First-principles data

compound & symmetry & case & theory & result \\
\hline
Ni-Ga-Sn compound NiGaSn & R-3m, no. 166 & - & DFT-PBEsol & shear modulus 39 GPa; Young's modulus 105 GPa \\
Sc-W-Re compound Sc3WRe5 & R-3m, no. 166 & - & DFT (r2SCAN) & bulk modulus 231 GPa \\
BaAg2SiSe4 & P3121, no. 152 & - & r2SCAN+rVV10 & shear modulus 16 GPa; Young's modulus 43 GPa \\
Sr12Fe14O33 & I-4 & - & r2SCAN+U & energy of formation -2.3 eV/atom \\
LiMg4CoF12 (lithium magnesium cobalt fluoride) & P21, no. 4 & - & DFT (r2SCAN) & largest atomic moment 3.03 μB; magnetisation 0.00 T; lead of parallel spins over the best other order -36 meV per magnetic atom \\
CuSc3SiS7 & P63 & - & hybrid DFT (HSE06) & calculated band gap 2.6 eV \\
Ca15BeZrO3(SeO3)15 & P1, no. 1 & - & r2SCANh & density 3.97 g/cm³ \\
NaLi3MoO5 (sodium lithium molybdenum oxide) & P-1, no. 2 & - & r2SCAN+U & bulk modulus 58 GPa \\
PbGaF7 & P21 & - & r2SCAN+rVV10, averaged at 300 K & mean hole mass 14.87 mₑ \\
GdAg8Hg15ZnB7Se32 & P2, no. 3 & - & r2SCAN+rVV10 & energy of formation -0.2 eV/atom \\
Nb2PdSe6 (niobium palladium selenide) & P21/c, no. 14 & - & r2SCAN+rVV10 & bulk modulus 38 GPa \\
K-Pt-Ga compound KPtGa6 & P4/mmm, no. 123 & (1 1 1) surface plane & r2SCAN+rVV10 & surface energy 1.1 J/m2 \\